DFT results

r2SCAN+rVV10 predicts that one CO molecule in TiSi$_{2}$O$_{6}$ in non-crystalline form (at one cell's bottleneck, in a ring of 1 Ti, 7 Si and 8 O atoms, centred 1.7 Å from the nearest atom of the undisturbed glass, closest contact O to O 2.58 Å) (remark: a learned potential made the glass) has a length of the activated jump of 6.6 Å, a max. net displacement of a matrix atom in the diffusion jump of 0.8 Å, a diffusion barrier of that individual hop from its less stable site, with coarser settings of 0.95 eV and a ΔE‡ for that one hop from the deeper to the shallower site (coarser settings) of 1.16 eV.